Computed values

diamond (carbon), substitutional platinum impurity, charge +1, spin 1/2, about C3v symmetry, nucleus: C with 4 C at 1.50 to 1.56 Å and 1 Pt at 2.52 Å, 1.5 Å from the atom with the most spin, mean of 3 alike by DD-PBE0 on HSE06 geometries → isotropic ¹³C hyperfine coupling a -16.9 MHz, axial ¹³C hyperfine coupling b (A∥ = a + 2b) 1.01 MHz, net spin on the atom (in its Voronoi cell) 0.001 electrons
4H-SiC (P63mc), Si on C's site next to vanadium (V, which isn't a vacancy) on Si's site, 4H polytype, charge 0, spin 1/2, on the quasi-cubic site of C and the quasi-cubic site of Si, about C1 symmetry, nucleus: C with 3 Si at 1.86 to 1.90 Å and 1 V at 1.90 Å, 1.9 Å from the atom with the most spin by r2SCAN on HSE06 geometries (remark: in a test radical the isotropic part was over 25% off the all-electron value) → isotropic ¹³C hyperfine coupling a -19.0 MHz, axial ¹³C hyperfine coupling b (A∥ = a + 2b) -1.98 MHz